Calculated properties

We ran r²SCAN+rVV10 on an N atom (bonded to 2 H and C, and to Cu of the surface) of intact adsorbed aniline on uncovered (100) face of copper (θ = 0.99 nm⁻²) and found that its r(N-H) is 1.01 Å, its r(N-C) is 1.41 Å, its N–Cu bond length to the surface is 2.23 Å and its height relative to the topmost heavy atom of the surface before adsorption is 2.2 Å.